DFT results

Task: estimate the r2SCAN result for the point defect Ni_{In} in ZB InAs (uncharged, 3 unpaired e⁻).
Answer: distance from Ni to As (the 4 nearest As) 2.38 Å